First-principles data

Hg2STe [P63mc], neutral sulfur-site vacancy (V_S), 32-atom supercell, elemental reference states by r2SCAN meta-GGA (remark: doubtful) => formation energy E_f 1.02 eV
Ge2Sb4Se3Te5, neutral tellurium-site vacancy (V_Te) (site 1 of 5) in a sheet, 28-atom supercell, elemental reference states by DFT-LDA (remark: doubtful: it includes the strain energy of another functional's geometry) => formation energy E_f 1.57 eV